At the r²SCAN level, Ir5Ni (Amm2) shows a longest Ir–neighbour distance in the first coordination sphere of 2.775 Å. According to r²SCAN, CaMg2Ir (Cmcm, #63) ((001) in-plane biaxial strain of +1%) has a longest Ir–neighbour distance in the first coordination sphere of 3.082 Å and an ε_⊥ (normal to the (001) plane) of -0.798 %. According to r²SCAN, LaYIr2Zn (Pmmn, #59) (P = 4.5 GPa) has a longest Ir–neighbour distance in the first coordination sphere of 3.057 Å and a relative change in volume ΔV/V_0 of -3.463 %. At the r²SCAN level, orthorhombic IrSi ((001) in-plane biaxial strain of +1.5%) shows a longest Ir–neighbour distance in the first coordination sphere of 2.588 Å and an ε_⊥ (normal to the (001) plane) of -1.230 %. According to r²SCAN, CaIrSn2 (Cmcm) has a longest Ir–neighbour distance in the first coordination sphere of 3.229 Å. According to r²SCAN, IrRhSi2 (P2_1/m, #11) ((010) in-plane biaxial strain of -1%) has a longest Ir–neighbour distance in the first coordination sphere of 3.207 Å and an ε_⊥ (normal to the (010) plane) of 1.575 %. At the GGA-PBEsol level, Sc3Mn2IrSnGe2 (Amm2) shows a longest Ir–neighbour distance in the first coordination sphere of 2.832 Å. According to r²SCAN, Nb2Ru3IrCo2 (Pmm2, #25) has a longest Ir–neighbour distance in the first coordination sphere of 2.759 Å. According to r²SCAN, Ta2V4FeIr (Pm, #6) (uniaxial strain ∥ [010]: +1%) has a longest Ir–neighbour distance in the first coordination sphere of 2.770 Å and an average transverse strain of -0.222 %. At the GGA-PBEsol level, Ir7Ni3 (C2/m, #12) ((001) in-plane biaxial strain of +1.5%) shows a longest Ir–neighbour distance in the first coordination sphere of 2.717 Å and an ε_⊥ (normal to the (001) plane) of -1.185 %. According to HSE06+D3, C4H20Cl6Ir2O6 (P-1, #2) (P = 2 GPa) has a longest Ir–neighbour distance in the first coordination sphere of 2.614 Å and a relative change in volume ΔV/V_0 of -8.667 %. According to r²SCAN, Sc6CrIr5 (Immm, #71) (P = 1.5 GPa) has a longest Ir–neighbour distance in the first coordination sphere of 2.811 Å and a relative change in volume ΔV/V_0 of -0.918 %. At the r²SCAN level, IrF4 (Fdd2, #43) ((100) in-plane biaxial strain of -0.5%) shows a longest Ir–neighbour distance in the first coordination sphere of 2.019 Å and an ε_⊥ (normal to the (100) plane) of 0.509 %. According to r²SCAN, Nb2CoIr (Pmn2_1, #31) ((010) in-plane biaxial strain of -3%) has a longest Ir–neighbour distance in the first coordination sphere of 3.895 Å and an ε_⊥ (normal to the (010) plane) of 8.120 %. According to GGA-PBEsol, IrNi5 (C2/m) (+0.8% uniaxial strain along [001]) has a longest Ir–neighbour distance in the first coordination sphere of 2.523 Å and an average transverse strain of -0.240 %. According to r²SCAN, IrCuAl2 (Cmme, #67) has a longest Ir–neighbour distance in the first coordination sphere of 3.156 Å. At the GGA-PBEsol level, SrMnIrAs2 (F222, #22) (uniaxial strain ∥ [001]: -1.6%) shows a longest Ir–neighbour distance in the first coordination sphere of 2.434 Å and an average transverse strain of 0.530 %. At the r²SCAN level, IrSn4 (Ccce) (-1.2% biaxial strain in the (010) plane) shows a longest Ir–neighbour distance in the first coordination sphere of 2.755 Å and an ε_⊥ (normal to the (010) plane) of 0.976 %. According to GGA-PBEsol, Co2Ag2Ir3 (Cm, #8) ((001) in-plane biaxial strain of +0.8%) has a longest Ir–neighbour distance in the first coordination sphere of 3.106 Å and an ε_⊥ (normal to the (001) plane) of -0.831 %. According to HSE, IrSbP (P2_1/c, #14) ((001) in-plane biaxial strain of +1.6%) has a longest Ir–neighbour distance in the first coordination sphere of 2.827 Å and an ε_⊥ (normal to the (001) plane) of -0.782 %. According to r²SCAN, Nb5Ir7 (Pmm2) (at 12 GPa) has a longest Ir–neighbour distance in the first coordination sphere of 2.871 Å and a relative change in volume ΔV/V_0 of -3.802 %. At the GGA-PBEsol level, Fe3Ir3Co8 (Cmmm, #65) (uniaxial strain ∥ [010]: +3%) shows a longest Ir–neighbour distance in the first coordination sphere of 2.661 Å and an average transverse strain of -0.851 %.